Simulation summary

crystal  space group  case  functional  work function [eV]
D03 Fe3Ga  Fm-3m  (110) surface, 4.0 Å film  PBEsol  4.66